Simulation summary

At the GGA-PBEsol level, GaAlN2(11-20) surface (P3m1, trigonal) (9.4 Å thick film) shows an electron affinity χ of 3.5 eV. At the GGA-PBEsol level, a free-standing 2D crystal of Si3C5 shows an electron affinity χ of 3.5 eV. At the r2SCAN+D3(BJ) level, a free-standing 2D crystal of CdPb3O4 (P4mm, tetragonal) (2 monolayers) (remark: doubtful) shows an electron affinity χ of 2.7 eV. At the GGA-PBE level, GeSiCSn(11-20) surface (P3m1, trigonal) (3.7 Å thick film) shows an electron affinity χ of 4.0 eV. At the GGA-PBEsol level, CuPt-type InAlP2(11-20) surface (6.0 Å thick film) shows an electron affinity χ of 4.9 eV. According to HSE06@PBE, CdMgSSe(11-20) surface (R3m, rhombohedral) (8.4 Å thick film) has an electron affinity χ of 3.8 eV. At the optB86b-vdW level, a sheet of ZrSnS4 (P2/m) (1 layer) shows an electron affinity χ of 6.4 eV. According to GGA-PBEsol, ScInAl2N4(11-20) surface (P3m1, trigonal) (8.3 Å thick film) has an electron affinity χ of 3.4 eV. At the PW91 level, InGaN2(010) surface (Pmc2_1, orthorhombic) (5.8 Å thick film) shows an electron affinity χ of 4.1 eV. At the SCAN level, a free-standing 2D crystal of PbBrI (P3m1, trigonal) (4 monolayers) (remark: doubtful) shows an electron affinity χ of 4.9 eV. At the PBE+D4 level, GaAlO3(0001) surface (R-3, rhombohedral) (4.5 Å thick film) shows an electron affinity χ of 3.3 eV. At the r2SCAN+rVV10 level, a sheet of Sc2Te3 (R-3m) (2 layers) shows an electron affinity χ of 4.9 eV.